Simulation summary

Sb on Ru's site at the I2 stacking fault on (0001) in Ru [P63/mmc] was studied in r2SCAN (remark: not checked against measurements; the reference site may not be converged), where its segregation energy at the site closest to the fault plane (negative = bound) equals -0.845 eV.
C on In's site at the intrinsic stacking fault on (111) in InP [F-43m] (charge +1) was studied in PBEsol on rescaled r²SCAN geometries (VASP) (remark: not checked against measurements; uncertain by about 0.005 eV from the potential step across the fault), where its dopant segregation energy at the site closest to the fault plane, taken from the side of the polar fault with the lower dopant energy, negative values meaning segregation is favored equals 0.017 eV and its dopant segregation energy at the most favorable site near the fault, taken from the side of the polar fault with the lower dopant energy, negative values meaning segregation is favored equals -0.030 eV.
Within HSE06 on r²SCAN geometries, Si_N at the PSF on the (11-20) plane in aluminum nitride [P6_3mc, #186] (with a shift of 1/2[1-101], charge -1) (remark: not checked against measurements) is found to have a segregation energy at the site closest to the fault plane (negative = bound) of -1.206 eV.
Carbon replacing phosphorus at the intrinsic stacking fault on the (111) plane in gallium phosphide [F-43m, #216] (charge -1) was studied in PBEsol on r²SCAN geometries (remark: not checked against measurements), where its dopant segregation energy at the site closest to the fault plane, taken from the side of the polar fault with the lower dopant energy, negative values meaning segregation is favored equals 0.056 eV and its dopant segregation energy at the most favorable site near the fault, taken from the side of the polar fault with the lower dopant energy, negative values meaning segregation is favored equals 0.004 eV.
Ruthenium replacing copper at the intrinsic stacking fault on the (111) plane in copper [Fm-3m, #225] was studied in PBEsol on r²SCAN geometries (remark: not checked against measurements), where its segregation energy at the site closest to the fault plane (negative = bound) equals 0.038 eV and its segregation energy at the lowest-energy site near the fault (negative = bound) equals -0.015 eV.
Within BEEF-vdW on rescaled rev-vdW-DF2 geometries, O_Cu in CuAl2(001) (θ phase, Al-terminated, site depth 1.0 Å) (O relaxes off the site) (remark: the same calculation in rev-vdW-DF2 missed its lab check on pure metals; reference state: metastable, as the impurity lies lower away from the site) is found to have an E_segr from a like site at 3.5 Å depth to this site (negative if exothermic) of -1.39 eV.
Within HSE06 on r²SCAN geometries (VASP), an interstitial Cu atom at the (4,4) 4SSF on (0001) in silicon carbide [P6_3mc, #186] (4H polytype, Zhdanov numbers counted towards the Si face, charge +1) (remark: not checked against measurements; uncertain by about 0.01 eV from the potential step across the fault) is found to have a ΔE_seg (most stable site in or adjacent to the polar fault vs. the side where the guest is lower in energy, < 0 if bound) of 0.051 eV.
Hf_Si at the (111) CTB in silicon [Fd-3m, #227] (charge 0) was studied in HSE06 on r²SCAN geometries (VASP) (remark: not checked against measurements; a lower structure may be missing), where its segregation energy at the site closest to the fault plane (negative = bound) equals -0.047 eV and its segregation energy at the lowest-energy site near the fault (negative = bound) equals -0.347 eV.